Simulation summary

According to B1WC, Ba4Ca2SnGeTe8 in C2/m (+4.5% shear strain between [001] and [010]) has a calculated band gap of 2.17 eV.

At the LDA level, orthorhombic ordered Be2Hf0.25Ti0.75 in Fmmm, no. 69 shows a calculated band gap of 0.00 eV.

According to LDA, tetragonal Nb3Si2 in P4/mbm, no. 127 has a calculated band gap of 0.00 eV.

According to vdW-DF3-opt1, Br in C2/m (at 2 GPa) has a calculated band gap of 0.00 eV.